Calculated properties

When TiTaSi (space group P4/nmm, tetragonal) is calculated with PBEsol+DMFT, the largest lasting moment of a d shell in the paramagnet is 0.131 μB, the largest instantaneous moment of a d shell is 1.627 μB and the mass enhancement of the quasiparticles is 1.118.

We ran PBEsol+DMFT on nickel(II) sulfide (space group R-3m, rhombohedral) and found that its largest lasting moment of a d shell in the paramagnet is 0.098 μB, its largest instantaneous moment of a d shell is 1.093 μB and its mass enhancement of the quasiparticles is 1.296.

We ran PBEsol+DMFT on VRh (space group P4/mmm) and found that its largest lasting moment of a d shell in the paramagnet is 0.399 μB, its largest instantaneous moment of a d shell is 1.922 μB and its mass enhancement of the quasiparticles is 1.371.

We ran PBEsol+DMFT on FeGa2S4 (space group P-42m) (remark: not the ground state) and found that its largest lasting moment of a d shell in the paramagnet is 3.758 μB and its largest instantaneous moment of a d shell is 3.800 μB.

When IrNi (space group Pm-3m, cubic) is calculated with PBEsol+DMFT, the largest lasting moment of a d shell in the paramagnet is 0.104 μB, the largest instantaneous moment of a d shell is 1.069 μB and the mass enhancement of the quasiparticles is 1.203.

When Ta5MoSi2 (space group P-4m2, tetragonal) is calculated with PBEsol+DMFT, the largest lasting moment of a d shell in the paramagnet is 0.092 μB, the largest instantaneous moment of a d shell is 1.734 μB and the mass enhancement of the quasiparticles is 1.017.

When Sn2V2CGe3 (space group Pmm2, orthorhombic) is calculated with PBEsol+DMFT, the largest lasting moment of a d shell in the paramagnet is 0.947 μB, the largest instantaneous moment of a d shell is 2.199 μB and the mass enhancement of the quasiparticles is 1.480.

We ran PBEsol+DMFT on quaternary Heusler VFeCoSi and found that its largest lasting moment of a d shell in the paramagnet is 0.694 μB, its largest instantaneous moment of a d shell is 1.792 μB and its mass enhancement of the quasiparticles is 2.150.

When TaV2C2 (space group R-3m, rhombohedral) is calculated with PBEsol+DMFT, the largest lasting moment of a d shell in the paramagnet is 0.155 μB, the largest instantaneous moment of a d shell is 1.778 μB and the mass enhancement of the quasiparticles is 1.206.

When RuNi (space group R-3m, rhombohedral) is calculated with PBEsol+DMFT, the largest lasting moment of a d shell in the paramagnet is 0.177 μB, the largest instantaneous moment of a d shell is 1.586 μB and the mass enhancement of the quasiparticles is 1.431.

We ran PBEsol+DMFT on MgTiPd2 (space group Fm-3m, cubic) and found that its largest lasting moment of a d shell in the paramagnet is 0.391 μB, its largest instantaneous moment of a d shell is 1.696 μB and its mass enhancement of the quasiparticles is 1.275.

We ran PBEsol+DMFT on VPt2Al (space group Fm-3m, cubic) (in the unit cell of VNi2Al) and found that its largest lasting moment of a d shell in the paramagnet is 1.250 μB, its largest instantaneous moment of a d shell is 2.188 μB and its mass enhancement of the quasiparticles is 1.931.

When γ-iron disilicide (biaxially strained by +1.2% in the (001) plane) is calculated with PBEsol+DMFT, the largest lasting moment of a d shell in the paramagnet is 0.299 μB, the largest instantaneous moment of a d shell is 1.606 μB and the mass enhancement of the quasiparticles is 1.349.

When Ni2S (space group Cmcm, orthorhombic) (in the unit cell of Ni2Se) is calculated with PBEsol+DMFT, the largest lasting moment of a d shell in the paramagnet is 0.157 μB, the largest instantaneous moment of a d shell is 1.046 μB and the mass enhancement of the quasiparticles is 1.556.

When WNbTe4 (space group Amm2, orthorhombic) is calculated with PBEsol+DMFT, the largest lasting moment of a d shell in the paramagnet is 0.303 μB, the largest instantaneous moment of a d shell is 1.755 μB and the mass enhancement of the quasiparticles is 1.173.

We ran PBEsol+DMFT on SrIrFeGe2 (space group I-4m2, tetragonal) and found that its largest lasting moment of a d shell in the paramagnet is 1.208 μB, its largest instantaneous moment of a d shell is 2.064 μB and its mass enhancement of the quasiparticles is 2.174.

We ran PBEsol+DMFT on Hf2TiVN (space group P4/mmm, tetragonal) and found that its largest lasting moment of a d shell in the paramagnet is 1.129 μB, its largest instantaneous moment of a d shell is 2.238 μB and its mass enhancement of the quasiparticles is 1.706.

When LuCo2Ge2 (space group I4/mmm, tetragonal) is calculated with PBEsol+DMFT, the largest lasting moment of a d shell in the paramagnet is 0.169 μB, the largest instantaneous moment of a d shell is 1.396 μB and the mass enhancement of the quasiparticles is 1.310.

When CsCoS2 (space group Immm, orthorhombic) is calculated with PBEsol+DMFT, the largest lasting moment of a d shell in the paramagnet is 0.683 μB, the largest instantaneous moment of a d shell is 1.669 μB and the mass enhancement of the quasiparticles is 1.648.

When palladium dioxide (space group P63mc, hexagonal) (biaxially strained by +1.5% in the (0001) plane) is calculated with PBEsol+DMFT, the largest lasting moment of a d shell in the paramagnet is 0.044 μB and the largest instantaneous moment of a d shell is 1.120 μB.

When BaPdO3 (space group P63mc) is calculated with PBEsol+DMFT, the largest lasting moment of a d shell in the paramagnet is 0.039 μB and the largest instantaneous moment of a d shell is 1.109 μB.

When FePtNi10 (space group C2/m, monoclinic) (uniaxial strain ε = -2.4% along [010]) is calculated with PBEsol+DMFT, the largest lasting moment of a d shell in the paramagnet is 2.765 μB and the largest instantaneous moment of a d shell is 2.929 μB.

We ran PBEsol+DMFT on WMo5Pt2 (space group P-4m2) and found that its largest lasting moment of a d shell in the paramagnet is 0.141 μB, its largest instantaneous moment of a d shell is 1.776 μB and its mass enhancement of the quasiparticles is 1.105.

When KVBr6 (space group C2/m, monoclinic) is calculated with PBEsol+DMFT, the largest lasting moment of a d shell in the paramagnet is 0.128 μB and the largest instantaneous moment of a d shell is 1.658 μB.

We ran PBEsol+DMFT on ZrRuCu2 (space group P4/mmm) and found that its largest lasting moment of a d shell in the paramagnet is 0.000 μB, its largest instantaneous moment of a d shell is 1.436 μB and its mass enhancement of the quasiparticles is 1.022.

We ran PBEsol+DMFT on ZrCo2P2 (space group I4/mmm, tetragonal) and found that its largest lasting moment of a d shell in the paramagnet is 0.280 μB, its largest instantaneous moment of a d shell is 1.346 μB and its mass enhancement of the quasiparticles is 1.479.

We ran PBEsol+DMFT on Ti3MoCuNi (space group I4/mmm, tetragonal) and found that its largest lasting moment of a d shell in the paramagnet is 0.277 μB, its largest instantaneous moment of a d shell is 1.732 μB and its mass enhancement of the quasiparticles is 1.237.

We ran PBEsol+DMFT on copper metavanadate (space group P-1, triclinic) and found that its largest lasting moment of a d shell in the paramagnet is 0.773 μB and its largest instantaneous moment of a d shell is 1.446 μB.

When AgRhS2 (space group R-3m) is calculated with PBEsol+DMFT, the largest lasting moment of a d shell in the paramagnet is 0.031 μB and the largest instantaneous moment of a d shell is 1.162 μB.

We ran PBEsol+DMFT on V2Fe (space group P-3m1) (at 5 GPa) and found that its largest lasting moment of a d shell in the paramagnet is 0.166 μB, its largest instantaneous moment of a d shell is 1.863 μB and its mass enhancement of the quasiparticles is 1.278.

When Sc2NiAs (space group Amm2, orthorhombic) is calculated with PBEsol+DMFT, the largest lasting moment of a d shell in the paramagnet is 0.054 μB, the largest instantaneous moment of a d shell is 1.018 μB and the mass enhancement of the quasiparticles is 1.069.

We ran PBEsol+DMFT on MgZrPd2 (space group Fm-3m, cubic) and found that its largest lasting moment of a d shell in the paramagnet is 0.018 μB, its largest instantaneous moment of a d shell is 0.703 μB and its mass enhancement of the quasiparticles is 1.008.